r2SCAN+rVV10 gives a Cl atom (bonded to Ta; accepting 2 H bonds from O; one of 5 alike) of intact adsorbed TaCl5 on hydroxyl-terminated α-Al2O3(0001) at a bridging OH coverage of 15.3 nm⁻² (0.73 nm⁻² coverage) (remark: a bond of the surface opens) a bond length Cl-Ta of 2.37 Å, a shortest hydrogen-bond length from H to its acceptor (accepted from O) of 2.23 Å and a height above the adsorbate-free surface's top heavy atom of 2.9 Å.

r2SCAN+rVV10 predicts that a Cl atom (bonded to Ta, and to Zn of the surface) of intact adsorbed TaCl5 on bare a-InGaZnO4 surface (0.86 nm⁻² coverage) (remark: one small patch, and a learned potential made the glass; partly dissociated, with a bond stretched by over 18%; a bond of the surface opens) has a bond length Cl-Ta of 2.65 Å, a bond length Cl-Zn (to the surface) of 2.30 Å and a height above the adsorbate-free surface's top heavy atom of 0.4 Å.